DFT results

| Crystal | Space group | Case | Theory | Remark | Result |
|---|---|---|---|---|---|
| Si₄₄N₆₂H₂₆ model of a-SiN:H with 20% hydrogen content | - | reaction Si-H + NH3 → Si-NH2 + H2 of one molecule with one Si-H bond, min. found across such bonds | rev-vdW-DF2 on r2SCAN+rVV10 geometries | the same calculation in r2SCAN+rVV10 missed its lab check on reaction energies; the glass is a bond-switching model | net reaction energy (zero at infinitely separated molecule and glass, byproduct evolved as free gas, exothermic negative) -0.90 eV |
| H₃O⁺-assisted cleavage of the Si–N bond of Si(OH)₃-N(SiH₃)₂ (a Si3N4 model cluster) by HF in water | - | associative mechanism, 3 additional explicit waters, preformed etchant complex at 1 mol/L | DLPNO-CCSD(T)/CBS//B3LYP-D4 plus ωB97M-V/SMD solvation | this method missed its lab check | ΔGRC relative to isolated reactants (T = 25 °C) 28.3 kJ/mol; free energy of TS1 with respect to the isolated reactants at 25 °C (Si–F formation with 2 H transfers) 59.2 kJ/mol; G_rel of the intermediate (adduct, 25 °C, separated reactants as reference) 5.8 kJ/mol; G_rel(TS2) at 25 °C (Si–N bond rupture, isolated reactants = 0) 14.6 kJ/mol; Gibbs free energy of the product complex relative to the separated reactants at 25 °C -39.6 kJ/mol |
| clean (0001) surface of ruthenium | - | reaction RuCp2 → C10H9Ru* + H* (by C-H scission; RuCp2 = bis(cyclopentadienyl)ruthenium) at a full inhibitor layer of butanal (bound by butanal → C4H7O* + ½ H2; 3.8 per nm²), less one molecule per cell,, A = 1.57 nm², P = 10 Pa | transition-state theory on rev-vdW-DF2//r2SCAN+rVV10 | not checked against measurements; assumes that the H is carried off; the inhibitors move aside, over an unknown barrier; with estimated vibrations | log10 of the net turnover frequency in s⁻¹ at 150 °C, neglecting competing reactions 4.2; log10 of the net turnover frequency in s⁻¹ at 250 °C, neglecting competing reactions 4.1; log10 of the net turnover frequency in s⁻¹ at 350 °C, neglecting competing reactions 3.7 |
| clean (111) surface of copper | - | reaction HfCl4 → HfCl3* + Cl* at a full inhibitor layer of butyl(dimethylamino)dimethylsilane (bound by SiMe2(nBu)(NMe2) → SiC8H20N* + ½ H2; 1.3 per nm²), A = 1.48 nm², P = 10 Pa | transition-state theory on optB88-vdW//r2SCAN+rVV10 | not checked against measurements; from a constrained structure, not a true saddle; the product can fall back, so it assumes a further step that takes 1 s; the top may be a constrained point on the way into the layer; with estimated vibrations | log10 of the net turnover frequency in s⁻¹ at 150 °C, neglecting competing reactions -5.8; log10 of the net turnover frequency in s⁻¹ at 250 °C, neglecting competing reactions -7.0; log10 of the net turnover frequency in s⁻¹ at 350 °C, neglecting competing reactions -7.8 |
| IrCl* dissociation to Ir* and Cl* on Ir(111) at a preadsorbed Si coverage of 16.5 nm⁻² | - | 1.03 nm² surface supercell | RPBE//rev-vdW-DF2 | the layer has a lower arrangement that the search missed; the saddle has no imaginary mode on a rigid slab; the surface itself rearranges; counts from the reactant's rearranged layer; the top may be too high, as its layer is in a higher form than the reactant's; the layer is metastable | transition-state energy relative to that on the clean surface, both referenced to the gas phase -2.82 eV |
| fcc Rh(111) / 1 atomic plane of rock-salt TiN(001) / fcc Rh(111) junction | - | stack listed bottom to top, 16:11:16 surface unit cells, maximum strain 1.6%, twist between close-packed rows of successive crystals 4° then 4°, leads twinned | r2SCAN | an idealized interface | bottom Rh net Bader charge per unit interface area -2.1 e/nm²; electrons lost per unit area by the TiN (Bader analysis, negative if gained) 3.7 e/nm²; Bader charge per area on the upper Rh (positive = electron loss) -1.5 e/nm² |
| monoclinic Al₃YN₄ | Cm, no. 8 | Ge on the Y site (GeY), alloy with ordered site occupancies, growth conditions best suited to forming the defect, μ_Ge − μ_Ge(elemental) = 0 eV, μ_Y − μ_Y(elemental) = -2.89 eV | r2SCAN with HSE06 band edges + a hydrogenic model with r2SCAN's band mass | the host itself is unstable; the chemical potentials are unsure; not checked against measurements | E_form at the VBM (q = 0) -0.27 eV |
| β-Ga2O3 | C2/m | C on O's site next to interstitial H, in its lowest form at each charge | HSE06 | not checked against measurements | P_min (q = -1, EF at VBM), lowest principal value of the elastic dipole tensor Pij (P > 0 for expansion) 8.5 eV; middle of the three eigenvalues of the elastic dipole P, charge state q = -1, Fermi level pinned at the VBM, P > 0 for expansion 9.1 eV; P_max(q = -1, EF = E_VBM), largest eigenvalue of the elastic dipole tensor (positive = expansion) 11.0 eV |